Computed values

AuPO4 in C2/c; r2SCAN; magnetization M: 0.00 μ_B/atom
CuNpS₂ in P2₁/c; r2SCAN; magnetization M: 1.00 μ_B/atom
CaV3O5 in Cmcm; r2SCAN+rVV10; magnetization M: 0.00 μ_B/atom
AgSbSe in Pnma; r2SCAN+rVV10; magnetization M: 0.00 μ_B/atom
SrTaF7 in P21/m; r2SCAN; magnetization M: 0.00 μ_B/atom
AgCu₂SbSe₄ in I-4; r2SCAN; magnetization M: 0.00 μ_B/atom
BaLaPb₆ in P4/mmm; r2SCAN; magnetization M: 0.00 μ_B/atom
La₆WO₁₂ in R-3; HSE06; magnetization M: 0.00 μ_B/atom
Y2SeS2 in Immm; HSE06+D3; magnetization M: 0.00 μ_B/atom
Lu₂HgO₄ in P-3m1; r2SCAN; magnetization M: 0.00 μ_B/atom
NaCu₂PSe₄ in I-42m; r2SCAN; magnetization M: 0.00 μ_B/atom
Ti₄GaC₂ in Cmcm; r2SCAN+rVV10; magnetization M: 0.00 μ_B/atom
pyrite-type MgSe₂ in Pa-3; r2SCAN; magnetization M: 0.00 μ_B/atom
ScPt₂In₂ in P-3m1; r2SCAN; magnetization M: 0.00 μ_B/atom
Na₂LiUO₄ in I4/mmm; r2SCAN; magnetization M: 0.00 μ_B/atom
Nb2Al in P42/mnm; r2SCAN; magnetization M: 0.00 μ_B/atom